Calculated properties

BaMgCu2(11-20) surface (R-3m), 4.5 Å thick by r²SCAN (remark: doubtful) => DOS within ~0.2 eV of EF 0.372 states/eV per atom